First-principles data

| crystal | symmetry | system | theory | result |
|---|---|---|---|---|
| ilmenite LiNbO3 | - | +2% biaxial strain in the (11-20) plane, other dimensions held | DFT (r2SCAN) | energy relative to the unstrained cell 5.193 meV/atom; mean in-plane stress, positive in tension 3.548 GPa |
| V5Pb | Cmmm | - | DFT (r2SCAN) | density of states within about 0.2 eV of the Fermi level 0.857 states/eV per atom |
| MgAg2SiS4 | I-42m | - | PET-OMat-S+D3(BJ) (machine-learned potential) | shear modulus (Hill average) 16.38 GPa; Young's modulus (Hill average) 45.33 GPa; elastic constant C11 78.46 GPa; elastic constant C12 58.75 GPa; elastic constant C13 56.65 GPa; elastic constant C33 84.34 GPa |
| In2Al5As4P3 | R3m | +1% biaxial strain in the (0001) plane | vdW-DF-cx | calculated band gap 1.0 eV |